First-principles data

PET-OMAD-S (machine-learned potential) predicts that Ga3Al5Sb8 (space group R3m) (remark: without LO-TO splitting) has an ω_max(Γ) of 324 cm^-1.

r2SCAN gives K2SrSnTe4 (space group No. 121) ([100] axis strained uniaxially by -1.5%) (remark: without LO-TO splitting) an ω_max(Γ) of 180 cm^-1.

PBEsol predicts that BaSrZrS4 (space group P21/m) (remark: without LO-TO splitting) has an ω_max(Γ) of 413 cm^-1.

r2SCAN+D4 predicts that Li2HgBr4 (space group No. 121) (pressurized to 0.5 GPa) (remark: without LO-TO splitting) has an ω_max(Γ) of 338 cm^-1.